Simulation summary

Formula	System	Method	Remark	Result
Mg-doped monoclinic Hf0.75Zr0.25O2 (P21/c) with Mg on 6.25% of cation sites and charge-compensating vacancies on 3.12% of O sites	stress-free, Hf23Zr7Mg2O62 SQS supercell, one configuration	r²SCAN+rVV10	-	mean static dielectric constant at fixed strain 17.0; lowest principal static dielectric constant at constant strain 14.7; intermediate principal static dielectric constant at constant strain 17.7; ε_max^S (static, largest principal value) 18.7
perovskite (BaTiO3)_8 containing 4 Ba-site Na and 4 Ti-site Ta	one SQS realization, stress-free, space group Cc, pseudocubic lattice axes a ≤ b ≤ c, monodomain at 0 K, mechanically clamped	r²SCAN+rVV10 with PBEsol's Born charges and ε∞	this method missed its lab check; a very soft mode makes the permittivity uncertain along one axis; the cell is polar, so this may be a frozen ferroelectric's response; its force constants are noisier than usual	mean zero-frequency dielectric permittivity ε(0) 166; static dielectric constant along a 102; total (electronic + ionic) dielectric constant along b 198; static k value in the c direction 198